With MACE-MPA-0 (machine-learned potential), we obtain for iron nickel platinum boride (Fe2NiPtB4) (Pm) a wavenumber of the lowest-lying optical phonon at the Brillouin zone centre (negative if imaginary) of 92.06 1/cm. With DFT-PBEsol, we obtain for beta-lithium aluminide (+1.5% isotropic strain within the (001) plane) a wavenumber of the lowest-lying optical phonon at the Brillouin zone centre (negative if imaginary) of 262.9 1/cm. Calculations on indium gallium aluminum nitride (InGaAl2N4) (P-42m) (under +2.25% shear between [110] and [001]) with r2SCAN+D3(BJ) yield a wavenumber of the lowest-lying optical phonon at the Brillouin zone centre (negative if imaginary) of 160.0 1/cm, a mean electronic dielectric constant ε∞ of 5.181 and a long-wavelength refractive index n∞ averaged over polarisation directions of 2.276. With DFT-PBEsol, we obtain for cubic perovskite lead metastannate (under 6 GPa) a wavenumber of the lowest-lying optical phonon at the Brillouin zone centre (negative if imaginary) of -109.3 1/cm.